First-principles data

| crystal | space group | case | functional | result |
|---|---|---|---|---|
| chalcopyrite CuAlSe2 | I-42d | +3% biaxial strain in the (100) plane, other dimensions held | optB86b-vdW+U | conduction-band effective mass 0.13 m₀ |
| C6H6GaIO2 | P-1 | - | HSE06+D3 | computed minimum direct band gap 4.330 eV |